Computed values

formula  system  functional  remark  result
am-Ga2O3  O atom (bonded to 3 Ga; 2.42 Å from the defect) at an O vacancy (charge +2; the missing O was bonded to 4 Ga; nearest metals Ga at 2.0 Å, Ga at 2.1 Å, Ga at 2.5 Å, Ga at 2.7 Å and Ga at 3.1 Å)  HSE06 on r2SCAN geometries  such values missed their lab check; a learned potential made the glass  C_Q (e²qQ/h) of ¹⁷O 6.21 MHz
amorphous indium gallium oxide with an atomic In:Ga ratio of 1:5  O atom (bonded to 1 In and 3 Ga; 2.81 Å from the defect) at an O vacancy with one H 2.2 Å away (charge -1; as H on metal; the missing O was bonded to 3 Ga; the metals nearest to the vacant site are Ga at 1.5 Å, Ga at 1.6 Å, Ga at 2.2 Å, In at 3.2 Å and Ga at 3.4 Å)  LAK on r2SCAN geometries  such values missed their lab check; a learned potential made the glass; metals trap two of the electrons, and in HSE06 such forms are almost never as stable as charge +1  C_Q (e²qQ/h) of ¹⁷O -0.79 MHz
In-Ga-Zn oxide (amorphous, 2:3:1 metal atomic ratio)  O atom (bonded to 1 In and 2 Ga; 2.84 Å from the defect) at an O vacancy holding one H (charge -1; as H on metal; the missing O was bonded to 1 In, 2 Ga and 1 Zn; nearest metals Ga at 1.6 Å, Ga at 1.8 Å, Zn at 2.5 Å, In at 2.8 Å and Ga at 3.3 Å)  r2SCAN  such values missed their lab check; a learned potential made the glass; metals trap two of the electrons, and in HSE06 such forms are almost never as stable as charge +1  C_Q (e²qQ/h) of ¹⁷O 5.02 MHz; EFG asymmetry parameter η 0.43
amorphous indium gallium oxide with an atomic In:Ga ratio of 2:1  O atom (bonded to 4 In; 2.52 Å from the defect) at interstitial H (charge -1; as H on metal; nearest metals Ga at 1.6 Å, In at 2.1 Å, In at 2.6 Å, In at 3.2 Å and In at 3.5 Å)  HSE06 on r2SCAN geometries  such values missed their lab check; a learned potential made the glass; usually not the lowest form at this charge  C_Q (e²qQ/h) of ¹⁷O -2.42 MHz
amorphous In-Ga oxide (In:Ga = 1:1)  O atom (bonded to 3 In and 1 Ga; 3.95 Å from the defect) at an O vacancy (charge +2; the missing O was bonded to 3 In; nearest metals In at 2.7 Å, In at 2.7 Å, Ga at 2.8 Å, In at 2.9 Å and In at 3.2 Å)  HSE06 on r2SCAN geometries  such values missed their lab check; a learned potential made the glass; the sign means little, as η is near 1  C_Q (e²qQ/h) of ¹⁷O 1.76 MHz
amorphous gallium zinc oxide with an atomic Ga:Zn ratio of 1:2  O atom (bonded to 2 Ga and 2 Zn; 2.49 Å from the defect) at an O vacancy holding one H (charge -1; as H on metal; the missing O was bonded to 1 Ga and 3 Zn; nearest metals Ga at 1.7 Å, Zn at 1.9 Å, Zn at 2.1 Å, Zn at 2.3 Å and Ga at 3.5 Å)  HSE06 on r2SCAN geometries  such values missed their lab check; a learned potential made the glass; metals trap two of the electrons, and in HSE06 such forms are almost never as stable as charge +1; the sign means little, as η is near 1  C_Q (e²qQ/h) of ¹⁷O 2.19 MHz
In-Ga-Zn oxide (amorphous, 3:2:1 metal atomic ratio)  O atom (bonded to 3 In at 2.05 to 2.11 Å), pristine structure from quench run 4  LAK on r2SCAN geometries  such values missed their lab check; a learned potential made the glass  C_Q (e²qQ/h) of ¹⁷O 2.03 MHz
amorphous indium zinc oxide with an atomic In:Zn ratio of 1:2  O atom (bonded to 2 In and 1 Zn; 3.09 Å from the defect) at interstitial H (charge -1; as H on metal; nearest metals Zn at 1.7 Å, In at 2.0 Å, Zn at 2.7 Å, In at 2.8 Å and Zn at 2.9 Å)  r2SCAN  such values missed their lab check; a learned potential made the glass; usually not the lowest form at this charge; includes a lasting rearrangement of the glass  C_Q (e²qQ/h) of ¹⁷O 3.36 MHz; EFG asymmetry parameter η 0.48
amorphous In-Zn oxide (In:Zn = 2:1)  O atom (bonded to 3 In and 1 Zn; 3.63 Å from the defect) at an O vacancy (charge +2; the missing O was bonded to 4 In; nearest metals In at 2.4 Å, In at 2.4 Å, In at 2.7 Å, In at 2.9 Å and Zn at 3.6 Å)  HSE06 on r2SCAN geometries  such values missed their lab check; a learned potential made the glass  C_Q (e²qQ/h) of ¹⁷O -1.93 MHz
amorphous indium zinc oxide with an atomic In:Zn ratio of 5:1  O atom (bonded to 3 In and 1 Zn at 2.05 to 2.28 Å), pristine structure from quench run 6  r2SCAN with semicore states  such values missed their lab check; a learned potential made the glass  C_Q (e²qQ/h) of ¹⁷O 2.48 MHz
amorphous indium zinc oxide with an atomic In:Zn ratio of 1:5  O atom (bonded to 1 In and 3 Zn; 3.20 Å from the defect) at an O vacancy holding two H (charge 0; as two H on metals; the missing O was bonded to 2 In and 2 Zn; nearest metals Zn at 1.9 Å, In at 2.2 Å, In at 2.5 Å, Zn at 2.7 Å and Zn at 3.6 Å)  HSE06 on r2SCAN geometries  such values missed their lab check; a learned potential made the glass; the sign means little, as η is near 1  C_Q (e²qQ/h) of ¹⁷O -1.75 MHz
amorphous gallium zinc oxide with an atomic Ga:Zn ratio of 2:1  O atom (bonded to 1 Ga and 2 Zn; 3.78 Å from the defect) at an O vacancy (charge 0; the missing O was bonded to 2 Ga and 1 Zn; nearest metals Ga at 1.5 Å, Ga at 1.6 Å, Zn at 3.3 Å, Ga at 3.3 Å and Ga at 3.5 Å)  HSE06 on r2SCAN geometries  such values missed their lab check; a learned potential made the glass; the sign means little, as η is near 1  C_Q (e²qQ/h) of ¹⁷O 4.59 MHz
amorphous gallium zinc oxide with an atomic Ga:Zn ratio of 1:1  O atom (bonded to 2 Ga and 2 Zn at 1.89 to 2.11 Å), pristine structure from quench run 7  LAK on r2SCAN geometries  such values missed their lab check; a learned potential made the glass  C_Q (e²qQ/h) of ¹⁷O 2.44 MHz
non-crystalline InGaZnO4 formed by cooling at 3 kelvin per picosecond  O atom (bonded to 1 In and 3 Zn at 1.91 to 2.17 Å), pristine structure from quench run 6  LAK on r2SCAN geometries  such values missed their lab check; a learned potential made the glass  C_Q (e²qQ/h) of ¹⁷O 1.42 MHz
In-Ga-Zn oxide (amorphous, 1:4:1 metal atomic ratio)  O atom (bonded to 1 In and 2 Ga; 3.17 Å from the defect) at an O vacancy (charge +2; the missing O was bonded to 1 In and 2 Ga; nearest metals In at 1.8 Å, Ga at 2.2 Å, Ga at 2.5 Å, In at 3.2 Å and Ga at 3.5 Å)  HSE06 on r2SCAN geometries  such values missed their lab check; a learned potential made the glass; includes a lasting rearrangement of the glass  C_Q (e²qQ/h) of ¹⁷O 6.34 MHz
amorphous indium gallium oxide with an atomic In:Ga ratio of 1:2  O atom (bonded to 2 In and 1 Ga at 1.88 to 2.11 Å), pristine structure from quench run 7  r2SCAN with semicore states  such values missed their lab check; a learned potential made the glass  C_Q (e²qQ/h) of ¹⁷O 3.94 MHz
In-Ga-Zn oxide (amorphous, 1:3:6 metal atomic ratio)  O atom (bonded to 1 Ga and 2 Zn; 2.85 Å from the defect) (the lower in coupling of 2 such) at interstitial H (charge -1; as H on metal; nearest metals Zn at 1.6 Å, Zn at 1.9 Å, Zn at 2.7 Å, Ga at 2.9 Å and Zn at 3.3 Å)  LAK on r2SCAN geometries  such values missed their lab check; a learned potential made the glass; usually not the lowest form at this charge; includes a lasting rearrangement of the glass; the sign means little, as η is near 1  C_Q (e²qQ/h) of ¹⁷O -3.96 MHz
amorphous gallium zinc oxide with an atomic Ga:Zn ratio of 5:1  O atom (bonded to 2 Ga and 1 Zn; 1.88 Å from the defect) at interstitial H (charge +1; as a hydroxyl; nearest metals Ga at 2.3 Å, Ga at 2.4 Å, Ga at 2.6 Å, Zn at 2.6 Å and Ga at 3.1 Å)  HSE06 on r2SCAN geometries  such values missed their lab check; a learned potential made the glass  C_Q (e²qQ/h) of ¹⁷O 5.09 MHz
amorphous In-Ga oxide (In:Ga = 3:1)  O atom (bonded to 4 In; 2.87 Å from the defect) at interstitial H (charge -1; as H on metal; nearest metals In at 1.7 Å, In at 2.1 Å, In at 2.9 Å, Ga at 3.0 Å and In at 3.6 Å)  LAK on r2SCAN geometries  such values missed their lab check; a learned potential made the glass; usually not the lowest form at this charge; includes a lasting rearrangement of the glass; the sign means little, as η is near 1  C_Q (e²qQ/h) of ¹⁷O -1.62 MHz
amorphous In-Ga-Zn oxide (In:Ga:Zn = 2:1:3)  O atom (bonded to 1 In, 1 Ga and 2 Zn; 3.16 Å from the defect) at an O vacancy holding one H (charge +1; as H on metal; the missing O was bonded to 2 In and 1 Ga; nearest metals In at 2.1 Å, In at 2.3 Å, Ga at 2.7 Å, Zn at 3.0 Å and Ga at 3.2 Å)  HSE06 on r2SCAN geometries  such values missed their lab check; a learned potential made the glass; includes a lasting rearrangement of the glass; the sign means little, as η is near 1  C_Q (e²qQ/h) of ¹⁷O 2.81 MHz
amorphous In2O3  O atom (bonded to 3 In at 2.09 to 2.15 Å), defect-free, quenched sample 5  LAK on r2SCAN geometries  such values missed their lab check; a learned potential made the glass  C_Q (e²qQ/h) of ¹⁷O 4.21 MHz
In-Ga-Zn oxide (amorphous, 10:1:1 metal atomic ratio)  O atom (bonded to 2 In and 1 Ga; 3.65 Å from the defect) at interstitial H (charge +1; as a hydroxyl; nearest metals In at 2.7 Å, In at 2.7 Å, In at 2.7 Å, In at 3.2 Å and In at 3.2 Å)  LAK on r2SCAN geometries  such values missed their lab check; a learned potential made the glass; the structure isn't a minimum in HSE06  C_Q (e²qQ/h) of ¹⁷O 3.62 MHz
amorphous Ga-Zn oxide (Ga:Zn = 1:5)  O atom (bonded to 4 Zn; 3.16 Å from the defect) at an O vacancy (charge 0; the missing O was bonded to 5 Zn; nearest metals Zn at 1.9 Å, Zn at 2.0 Å, Zn at 2.1 Å, Zn at 2.4 Å and Zn at 2.6 Å)  LAK on r2SCAN geometries  such values missed their lab check; a learned potential made the glass  C_Q (e²qQ/h) of ¹⁷O -2.79 MHz